Calculated properties

Calculations on InGa6P3As4 (R3m) with r²SCAN yield a formation energy of -0.45 eV/atom.
With LDA, we obtain for CsCl-type SrTe (Pm-3m) (at 1 GPa) a median energy of the optical transitions of 4.092 eV.
With HSE06, we obtain for SrCaCd4Al4N8 (#1) (on the lattice of SrCaMg4Al4N8) a calculated smallest direct gap of 2.217 eV.
Calculations on C16H14IN3S2 (#1) (at 3 GPa) with r2SCAN+D3(BJ) yield a mean electron effective mass of 2.82 m_e.